Computed values

Formula & Space group & System & Theory & Remark & Result \\
\hline
bare CoSi2(111), ending in a Si-Co-Si trilayer & - & ordered monolayer of the phosphonic acid C18H39O3P (R-PO(OH)2 → RPO3H* + ½ H2, R = octadecyl), 2-molecule cell, 4.1 molecules/nm² & r²SCAN+rVV10 on rev-vdW-DF2 geometries & not checked against measurements; a proton has passed between the heads, so the equation gives their average form; includes a rearrangement of the surface & SAM formation energy per molecule vs the unfunctionalized surface and gas-phase precursor (negative if exothermic) -3.86 eV \\
CHC* dissociation into CH* and C* on the Si/Ti-terminated Ti$_{5}$Si$_{3}$(0001) surface & - & - & RPBE//rev-vdW-DF2 & not checked against measurements; the program warned about an electronic state; an adsorbed atom has sunk below the surface & reaction energy for separately adsorbed reactants and products -1.68 eV \\
vapor-phase conversion of MoH(O)$_{2}$Br and BH$_{3}$ into MoH$_{2}$(O)$_{2}$ and BH$_{2}$Br by exchange of ligands & - & - & ωB97M-V//ωB97X-D3(BJ) & not checked against measurements & ΔH$_{rxn}$ at 298 K 60.6 kJ/mol; molar Gibbs energy change on reaction at 100 °C and a pressure of 1 bar 58.2 kJ/mol; molar Gibbs energy change on reaction at 200 °C and a pressure of 1 bar 57.7 kJ/mol; molar Gibbs energy change on reaction at 300 °C and a pressure of 1 bar 57.2 kJ/mol; molar Gibbs energy change on reaction at 400 °C and a pressure of 1 bar 56.7 kJ/mol \\
Ru & Fm-3m & in compression along [110], other stresses relaxed & r²SCAN & past the first instability in r2SCAN & lateral strain ε$_{lat}$ normal to the plane containing the load axis and [001] at 16% longitudinal compressive strain 1.9 % \\
reaction HCOOH* → HCO* + OH* on Rh(211) precovered with 1.7 (Cp) per nm² & - & surface cell area 1.78 nm² & rev-vdW-DF2 & this method missed its lab check on clean surfaces' barriers; the search may have missed a lower arrangement of the layer; the clean surface's cell may differ in width & coverage-induced shift of the transition-state energy from its clean-surface value, both relative to the gas phase -0.01 eV \\
alpha-gallium mononitride & - & nearest-neighbor O$_{N}$–Fe$_{Ga}$ pair, charge 0, spin 2, about Cs symmetry, nucleus: N with 3 Ga at 1.90 to 1.92 Å and 1 Fe at 2.07 Å, 2.07 Å from the atom with the most spin & HSE06 & - & nitrogen-14 hyperfine interaction tensor eigenvalue closest to zero 2.15 MHz; ¹⁴N HFC principal value A$_{ii}$ (second largest in magnitude) 2.89 MHz; largest-magnitude principal value of the ¹⁴N hyperfine tensor 4.30 MHz; core-polarization correction to the ¹⁴N Fermi-contact hyperfine coupling -0.39 MHz \\
vapor-phase conversion of MoBr$_{4}$ and AlI$_{3}$ into MoBr$_{3}$I and AlBrI$_{2}$ by exchange of ligands & - & - & ωB97X-D3(BJ) & - & entropy of reaction at 298 K and 1 bar 19.5 J/(mol K); ZPE contribution to the enthalpy of reaction 0.1 kJ/mol \\
moly disilicide (MoSi$_{2}$) & I4/mmm & vacancy-assisted Ir migration, occupying the Mo lattice site, associated with a missing Mo atom & PBEsol on r²SCAN geometries & not checked against measurements; may not be converged with the cell's size & impurity–vacancy binding energy (positive if attractive) 0.32 eV \\
alpha-quartz silicon(IV) oxide & P3$_{2}$21 & nearest-neighbor S$_{O}$–F$_{O}$ pair, charge 0, spin 1/2, about C1 symmetry, nucleus: F with 1 Si at 1.58 Å, part of the defect, 2.88 Å from the atom with the most spin & HSE06 & this charge is never the stable one; in a test radical the isotropic part was over 25% off the all-electron value & principal value of A(¹⁹F) with the smallest magnitude -0.25 MHz; intermediate-magnitude principal value of the ¹⁹F hyperfine tensor -3.86 MHz; largest-magnitude principal value of the ¹⁹F hyperfine tensor -4.02 MHz; core-polarisation correction to a$_{iso}$(¹⁹F) 0.32 MHz \\
tungsten monocarbide (WC) & P$\bar{6}$m2 & isolated [2$\bar{1}$$\bar{1}$0] nanowire with a diameter of 1.54 nm, made, 52 atoms per unit cell, composition W$_{26}$C$_{26}$, competing magnetic state with local moments up to 0.1 μ_B summing to 0.1 μ_B & RPBE on rescaled r²SCAN geometries & functionals differ widely on its moments; its moments gain little, and may vanish with more k-points & relative energy per cell of 52 atoms (reference spin state: largest moment 0.09 μB, sum of moments 0.17 μB) 0.001 eV \\
a-InGaO (In:Ga = 2:1) & - & O atom (bonded to 1 In and 3 Ga; to 3 Ga without the defect; 2.60 Å from the defect) at interstitial H (charge -1; as H on metal; nearest metals In at 1.9 Å, In at 1.9 Å, Ga at 2.3 Å, In at 3.2 Å and Ga at 3.3 Å) & r²SCAN & such values missed their lab check; a learned potential made the glass; usually not the lowest form at this charge & ¹⁷O quadrupole coupling constant (C_Q) 3.47 MHz; electric field gradient asymmetry parameter 0.65 \\
Cu2O & Pn-3m & Nb on Cu's site & r²SCAN with HSE06 band edges & spin-orbit coupling matters here, and is left out; less sure for a partly filled d or f shell; a charge may not be stable & (0/-) acceptor level above the valence band 1.80 eV; (0/-) acceptor level below the conduction band 0.23 eV; (-/2-) double acceptor level above the valence band 1.93 eV; (-/2-) double acceptor level below the conduction band 0.10 eV \\
YCoGe$_{2}$ & Cmcm & no grain boundaries, completely diffuse surface scattering, orientation average & r²SCAN + spin-orbit coupling + a Boltzmann size-effect model & not checked against measurements; its bulk resistivity comes from a calculation that missed its lab check & thin-film resistivity at 295 K and 5 nm thickness 51.4 micro-ohm cm; thin-film resistivity at 295 K and 10 nm thickness 40.9 micro-ohm cm; thin-film resistivity at 295 K and 20 nm thickness 35.5 micro-ohm cm; thin-film resistivity at 295 K and 50 nm thickness 32.5 micro-ohm cm \\
free-standing rock-salt (Fm-3m) AlN(110) slab with 10 cation layers & - & 5 adsorbed H$_{2}$O per face in a 2×2 cell (46 Å²) & PBEsol on r²SCAN+rVV10 geometries & not checked against measurements; some molecules are loosely bound and turn easily; sensitive to the arrangement of H & size of the vacuum-level shift from one face to the other 0.00 eV \\
wurtzite ZnO & P63mc & Pt on Zn's site, charge -1, spin 1/2, about Cs symmetry, nucleus: Zn with 4 O at 1.98 to 1.99 Å, 2.85 Å from the atom with the most spin, mean of 2 alike & DD-PBE0 on HSE06 geometries & the isotropic part lacks core polarization & ⁶⁷Zn isotropic hyperfine interaction A$_{iso}$ -6.00 MHz; axial hyperfine parameter b(⁶⁷Zn) (where A∥ = a + 2b) 1.13 MHz \\
the reactant complex of the gas-phase abstraction Ta(CH3)3Cl2 + GeH3 → Ta(CH3)3Cl + GeH3Cl & - & doublet & PW6B95-D3(BJ)//ωB97X-D3(BJ) & not checked against measurements; strong spin-orbit coupling is left out & H$_{rel}$ (298 K, separated reactants as zero) -16.8 kJ/mol \\
rutile titanium(IV) oxide & - & Ni$_{Ti}$, charge -2, spin 1, about D2h symmetry, nucleus: Ni with 6 O at 2.04 to 2.05 Å, part of the defect and with the most spin & DD-PBE0 on HSE06 geometries & - & net unpaired spin inside the atomic Voronoi polyhedron 1.660 electrons \\
cubic strontium titanium trioxide & - & Ir$_{Sr}$ & HSE06 & - & luminescence band width at room temperature for capture of an electron by the defect with charge +2 0.64 eV \\
a-InZnO (In:Zn = 1:2) & - & O atom (neighbours Zn at 2.00 Å (which has 4 O), In at 2.13 Å (5 O), In at 2.19 Å (6 O), In at 2.20 Å (5 O)), quenched sample no. 4, free of defects & r²SCAN ΔSCF & not checked against measurements; a learned potential made the glass & O 1s chemical shift in binding energy, referenced to the average of all O sites in the defect-free film 0.22 eV \\
a-GaZnO (Ga:Zn = 1:2) & - & O atom (neighbours Ga at 1.91 Å (which has 4 O), Zn at 2.01 Å (3 O), Zn at 2.01 Å (4 O), Zn at 2.01 Å (4 O); 2.94 Å from the defect) at an O vacancy holding one H (charge +1; as H on metal; the missing O was bonded to 1 Ga and 3 Zn; nearest metals Zn at 1.7 Å, Zn at 2.3 Å, Zn at 2.5 Å, Zn at 2.6 Å and Ga at 3.3 Å) & HSE06 on r²SCAN geometries & such values missed their lab check; a learned potential made the glass; includes a lasting rearrangement of the glass & ¹⁷O quadrupole coupling constant (C_Q) 2.15 MHz; electric field gradient asymmetry parameter 0.82 \\
titanium monosilicide (TiSi) & Pnma & Ta$_{Si}$, chemical potentials bounded by the elemental phases or spontaneous vacancy formation, competing compounds not considered & RPBE on r²SCAN geometries & not checked against measurements & solution energy of Ta under Ti-rich conditions, relative to bulk Ta 1.80 eV; solution energy of Ta under Si-rich conditions, relative to bulk Ta 3.28 eV \\
β-Si$_{3}$N$_{4}$(0001), surface coverage 6.0 NH$_{2}$ nm⁻² and 6.0 NH nm⁻² & - & reaction Hf-N-H* + TaCl5 → Hf-N-TaCl4* + HCl (next cycle's ligand exchange; following N-H* + HfCl4 → N-HfCl3* + HCl and then N-HfCl3* + NH3 → N-HfCl2(NH2)* + HCl and then N-HfCl2(NH2)* + NH3 → N-HfCl(NH2)2* + HCl and then N-HfCl(NH2)2* + NH3 → N-Hf(NH2)3* + HCl; the grafted Hf is bonded to one N and two NH2 of the surface), 1.50 nm² surface cell & HSE06-D3(BJ)//r²SCAN+rVV10 & r2SCAN+rVV10 missed its lab check on barriers; a higher saddle may lie on the way; other bonds change too; the path ends above the lowest product, and the step's own rise may be far lower & ΔE‡_overall, largest rise from any state to a subsequent one, desorption step included 1.76 eV \\
aqueous cleavage of the Ge-O bond of Ge(GeH3)(OH)2-OGeH3 (a cluster model of germanium's native oxide) by acid hydrolysis with H3O⁺ & - & with 3 extra explicit water molecules and 1 M etchant, via an associative route & ωB97M-V/SMD//B3LYP-D4 & this method missed its lab check; probably too high, as the hydronium must stay beside the bond & ΔG(separated reactants → reactant complex) at 25 °C 17.3 kJ/mol; ΔG‡(TS1) vs. separated reactants (Ge–O formation + H transfer, 25 °C) 37.6 kJ/mol; ΔG(separated reactants → intermediate adduct) at 25 °C 36.1 kJ/mol; G(TS2) − G(separated reactants) for Ge–O bond breaking with H transfer at 25 °C 41.6 kJ/mol; Gibbs energy ΔG of the post-reactive complex relative to the reactants at infinite separation (25 °C) 34.8 kJ/mol \\
N on Si's site near the interface of SiO2 on Si(001) & - & 1.5 Å into the Si from interface 2, at a site bonded to 2 O + 2 Si & HSE06 & one site in one model; a nearby site is lower; a lower state of another sort isn't counted; includes a wider rearrangement of the stack; its rebonding leaves an atom further out short of a bond; this method missed its lab check & charge transition level above the Si VBM for 0 → -1, at the fixed geometry of the initial charge state 0.77 eV; reorganisation energy released in charge state -1 after vertical charge transition from 0 0.39 eV; offset ΔQ of the potential energy minima in the configuration coordinate diagram, 0/-1 2.6 amu^½ Å \\